Q: What does optB88-vdW//rev-vdW-DF2 give for CHC(CF₃)O/Ru(0001) (remark: the same calculation in rev-vdW-DF2 missed its lab check)?
A: The formation energy with CH₄(g), H₂O(g), HF(g) and H₂(g) as reference species is 4.15 eV.